ZrAsS(100) surface (Immm) (5.4 Å film) was studied in HSE06 hybrid DFT (remark: doubtful: it includes the strain energy of another functional's geometry), where its surface energy equals 1.14 J/m2. Within HSE06 hybrid DFT, the (100) surface of Ag8As (I4/mmm) (8.7 Å film) (remark: doubtful: it includes the strain energy of another functional's geometry) is found to have a surface energy of 0.83 J/m2. The (11-20) surface of Ti2In2N (R-3m) (9.4 Å film) was studied in AM05 (remark: doubtful: it includes the strain energy of another functional's geometry), where its surface energy equals 1.46 J/m2. Zr3Ga5(100) surface (Cmcm) (8.8 Å film) was studied in HSE06 hybrid DFT (remark: doubtful: it includes the strain energy of another functional's geometry), where its surface energy equals 2.11 J/m2. Within HSE12+SOC, HfZrMoZn(110) surface (P4mm) (7.1 Å film) (remark: doubtful: it includes the strain energy of another functional's geometry) is found to have a surface energy of 2.12 J/m2. CuHgO2(010) surface (C2/m) (9.0 Å film) was studied in DFT (PBEsol), where its surface energy equals 1.22 J/m2. Within PET-MAD-S 1.6 (machine-learned potential), NbPdGa(110) surface (I4mm) (10.2 Å film) is found to have a surface energy of 1.90 J/m2. Ir3Co4(11-20) surface (R-3m) (6.6 Å film) was studied in DFT (PBEsol), where its surface energy equals 2.93 J/m2. Ca2Pd3(100) surface (P4/mbm) (10.5 Å film) was studied in r2SCAN+rVV10+SOC (remark: doubtful: it includes the strain energy of another functional's geometry), where its surface energy equals 1.22 J/m2. RuBiO4(001) surface (P2_1/c) (3.7 Å film) was studied in MACE-MPA-0 (machine-learned potential), where its surface energy equals 0.48 J/m2. Pb3SeTe2(001) surface (Immm) (6.7 Å film) was studied in r2SCAN meta-GGA, where its surface energy equals 0.49 J/m2. ordered InAs0.5Sb0.5(100) surface (P4/nmm) (11.3 Å film) was studied in HSE06 hybrid DFT (remark: doubtful: it includes the strain energy of another functional's geometry), where its surface energy equals 0.34 J/m2. The (110) surface of TiAgZnIn (P4mm) (8.4 Å film) was studied in HSEsol (remark: doubtful: it includes the strain energy of another functional's geometry), where its surface energy equals 1.38 J/m2. The (100) surface of BaZnInGa2 (Imm2) (11.3 Å film) was studied in PET-OMAD-S (machine-learned potential), where its surface energy equals 0.68 J/m2. Cr2As(100) surface (P4/nmm) (10.5 Å film) was studied in DFT (PBEsol) (remark: doubtful), where its surface energy equals 2.04 J/m2. Pb3O4(100) surface (Pbam) (10.2 Å film) was studied in DFT (PBEsol), where its surface energy equals 0.30 J/m2.